DFT results

V8Ir in I4/mmm | DFT-HSE06 | mean density of states in a window of roughly ±0.2 eV centred on E_F: 0.809 states/eV per atom